Cl38FHK8PbSn7Sr8 [P1, triclinic] by r2SCAN meta-GGA => formation enthalpy -2.06 eV per atom
As3La2NaPt3 [R-3c, rhombohedral] by r2SCAN meta-GGA => computed band gap E_g 0.00 eV
Ag47IS24(101) [P2/m, monoclinic], another cut by r2SCAN meta-GGA (remark: may be polar) => surface energy σ 0.29 J/m2
Au2Ca6Cs2PbSb3 [P4mm, tetragonal], element: Cs by r²SCAN+rVV10, harmonic => one-dimensional root-mean-square displacement of cesium at 298 K from r2SCAN 0.164 Å